Computed values

We ran r2SCAN+rVV10 on AgBr$_6$LiPu (space group P$\bar{3}$1c, No. 163) and found that its m$_h$* (ab plane) is 3.4 m_e and its hole eff. mass (c direction) is 3.7 m_e.

When rutile-type Br$_2$Ca is calculated with r2SCAN+rVV10, the m$_h$* (ab plane) is 1.6 m_e and the hole eff. mass (c direction) is 2.1 m_e.